{"formula": "Sr2InSn6", "sg": "Immm", "xc": "r2SCAN meta-GGA", "ω_p [eV]": 4.43, "RMS Fermi velocity [×10⁵ m/s]": 7.95, "figure of merit ρ_0λ [×10⁻¹⁶ Ω m²]": 20.8, "plasma frequency along the direction where it is lowest [eV]": 3.61, "max. plasma freq. [eV]": 4.86, "resistivity scaling figure of merit ρλ for the best axis [×10⁻¹⁶ Ω m²]": 17.8}